| Formula | Symmetry | Theory | E_exf per unit area [meV/Å²] |
|---|---|---|---|
| Sb2SiSe7 | P21 | r²SCAN+rVV10 | 22.7 |